Computed values

Task: estimate the PET-OMat-S (machine-learned potential) result for hexagonal BaTlSb (P63mc).
Answer: lowest zone-center optical phonon frequency (negative if imaginary) 37.57 1/cm

Task: estimate the hybrid DFT (HSE06) result for In4P3Sb (P1).
Answer: calculated max. energy gap near EF 0.481 eV and calculated occupied-unoccupied gap 0.481 eV

Q: What does DFT (r2SCAN) give for a neutral Pd-on-Ga antisite in tetragonal ZrPd6Ga (P4/mmm) (32-site supercell, all Δμ = 0 relative to the elemental phases)?
A: The defect formation enthalpy ΔHf is 2.1 eV.

Q: What does DFT (r2SCAN) give for Mn substituting for Sb in Sc3Sb2Te (C2/m) (1 in 10)?
A: The density of states within about 0.4 eV of the Fermi energy is 0.350 states/eV per atom.